When a free-standing ZrO₂ slab (parent phase: tetragonal P42/nmc, orientation: (001), cation layers: 6) (indexed with a = 3.6 Å, b = 3.6 Å, c = 5.2 Å, coverage of 2 NH₃ per 26 Å² on each surface) is calculated with r2SCAN+rVV10 (remark: not checked against measurements; it may have no barrier to the lower form; sensitive to the arrangement of H; only metastable), the magnitude of the difference between its faces' vacuum levels is 0.00 eV and the change in ionisation energy from the bare film (from the bulk band edge, mean of both faces) is -3.62 eV. When a freestanding HfO₂ membrane with (100) faces and 6 cation layers, derived from the antipolar orthorhombic Pbca polymorph (indexed with a = 10.0 Å, b = 5.2 Å, c = 5.0 Å, coverage of 3 H₂O per 26 Å² on each surface) is calculated with r2SCAN+rVV10 (remark: not checked against measurements; some molecules are loosely bound and turn easily; sensitive to the arrangement of H), the magnitude of the difference between its faces' vacuum levels is 0.00 eV and the change in ionisation energy from the bare film (from the bulk band edge, mean of both faces) is -0.09 eV. When a free-standing (112) film of 8 cation layers cut from tetragonal (P42/nmc) Hf0.5Zr0.5O2 (indexed on a 3.6 × 3.6 × 5.2 Å cell, Hf and Zr in alternate planes, with 3 NH3 taken up on each face per 37 Å² cell) is calculated with LDA on r2SCAN+rVV10 geometries (remark: not checked against measurements; it may have no barrier to the lower form; some molecules are loosely bound and turn easily; sensitive to the arrangement of H; only metastable), the magnitude of the difference between its faces' vacuum levels is 0.02 eV.